r2SCAN + spin-orbit coupling predicts that triclinic La$_3$Y$_5$O$_{12}$ [P1] has a spin splitting of the valence band of 0.00 meV and a spin-orbit-induced spin splitting in the conduction band of 0.00 meV. r2SCAN + spin-orbit coupling predicts that C22H20N4O6 [P-1] has a spin splitting of the valence band of 0.00 meV, a spin-splitting parameter α of the valence band of 0.00 eV Å, a spin-orbit-induced spin splitting in the conduction band of 0.00 meV and a conduction band spin splitting parameter α$_c$ of 0.00 eV Å.